Calculated properties

Calculations on BeCN2 (space group I-42d) with LDA yield a calculated max. energy gap near E_F of 4.424 eV and a calculated gap between the highest occupied and lowest unoccupied levels of 4.424 eV.